First-principles data

formula & space group & functional & largest magnitude of the magnetisation integrated over one Mn-centred atomic sphere [μ_B] \\
\hline
tetragonal CaMg$_{6}$MnO$_{8}$ & P4/mmm & HSE & 4.13 \\